zincite (OZn), defect pair of a N dopant on an O site and a Zn monovacancy (N_O–V_Zn), charge +1, spin 1, about C1 symmetry, nucleus: Zn with 3 O at 1.92 to 1.95 Å and 1 N at 2.14 Å, 2.14 Å from the atom with the most spin | DD-PBE0 on HSE06 geometries (remark: the isotropic part lacks core polarization) | isotropic ⁶⁷Zn hyperfine coupling a 18.0 MHz | axial ⁶⁷Zn hyperfine coupling b (A∥ = a + 2b) 3.13 MHz